monoclinic cobalt diarsenide (for T = 600 K) was studied in r²SCAN, where its Λ_median of heat-carrying phonons equals 31 nm, its median group velocity of heat-carrying phonons equals 3.0 km s⁻¹ and its median τ of heat-carrying phonons equals 9.6 ps.